elementary step C2H6* + * → C2H5* + H* on Mo5Si3(110) with Si termination by r2SCAN+rVV10//rev-vdW-DF2 (remark: the same calculation in rev-vdW-DF2 missed its lab check; the barrier may be too low, as DFT didn't follow the whole path) => activation energy from the adsorbed reactant 1.04 eV, saddle-point energy with respect to the gaseous reactant 0.78 eV
monoclinic gallium(III) oxide, K_Ga, charge +1, spin 3/2, on the Ga site with 4 O at a mean 1.84 Å, about C1 symmetry, nucleus: K with 6 O at 2.22 to 3.22 Å, part of the defect, 2.22 Å from the atom with the most spin by HSE (remark: a lower, rearranged state exists; the isotropic part lacks core polarization) => principal hyperfine constant A of ³⁹K with the least absolute value 6.55 MHz, ³⁹K Ayy (principal hyperfine value intermediate in magnitude) 7.71 MHz, potassium-39 hyperfine principal value, largest by magnitude 13.3 MHz